| Crystal | System | Theory | Remark | Result |
|---|---|---|---|---|
| surface reaction BH$_{3}$* + F* ⟶ BH$_{2}$* + HF* on the Ru(0001) slab | - | harmonic transition-state theory on rev-vdW-DF2 | this method missed its lab check on barriers | lg(k$_{f}$/s⁻¹) at 200 °C, site-normalised, unit coverages 2.5; lg(k$_{f}$/s⁻¹) at 300 °C, site-normalised, unit coverages 4.4; lg(k$_{f}$/s⁻¹) at 400 °C, site-normalised, unit coverages 5.7; log10 of the backward rate constant in site⁻¹ s⁻¹ at 300 °C and unit coverages 10.6 |
| reaction MoCp(CO)2(NO)* → Mo(cyclo[CCHCHCHCH])(CO)2(NO)* + H* on Mo(110) | - | harmonic transition-state theory on rev-vdW-DF2 | this method missed its lab check on barriers; it probably has a faster way to split | log10(k$_{f}$/s⁻¹) at 200 °C -7.2; log10(k$_{f}$/s⁻¹) at 300 °C -3.7; log10(k$_{f}$/s⁻¹) at 400 °C -1.3; log10 of the reaction probability per incident gas molecule at 300 °C 0.0 |
| reaction Rh(acac)* + H* → Rh* + Hacac* on Rh(111) | Hacac: acetylacetone (enol), acac: acetylacetonate | harmonic transition-state theory on rev-vdW-DF2 | this method missed its lab check on barriers; the saddle is only one stage's, and another may be higher; DFT didn't follow the whole path | lg(k$_{f}$/s⁻¹) at 200 °C, site-normalised, unit coverages 1.5; lg(k$_{f}$/s⁻¹) at 300 °C, site-normalised, unit coverages 3.5; lg(k$_{f}$/s⁻¹) at 400 °C, site-normalised, unit coverages 4.9; log10 of the backward rate constant in site⁻¹ s⁻¹ at 300 °C and unit coverages 8.1 |
| decomposition of surface-bound BHCl$_{2}$ to surface-bound BHCl and chlorine adatom on Ir(111) | - | harmonic transition-state theory on RPBE//rev-vdW-DF2 | - | log10(k$_{f}$/s⁻¹) at 200 °C 11.0; log10(k$_{f}$/s⁻¹) at 300 °C 11.4; log10(k$_{f}$/s⁻¹) at 400 °C 11.6; log10 of the backward rate constant in site⁻¹ s⁻¹ at 300 °C and unit coverages 7.9; log10 of the reaction probability per incident gas molecule at 300 °C -4.9 |
| reaction cyclo[CH(SiH3)CHCHCHCH]* → cyclo[CH(SiH2)CHCHCHCH]* + H* on Si-terminated hexagonal MoSi2(10-11) | - | harmonic transition-state theory on rev-vdW-DF2 | this method missed its lab check on barriers; the saddle is mainly another motion than the bond's breaking | log10(k$_{f}$/s⁻¹) at 200 °C 5.7; log10(k$_{f}$/s⁻¹) at 300 °C 6.7; log10(k$_{f}$/s⁻¹) at 400 °C 7.4; log10 of the backward rate constant in site⁻¹ s⁻¹ at 300 °C and unit coverages -1.1; log10 of the reaction probability per incident gas molecule at 300 °C -1.3 |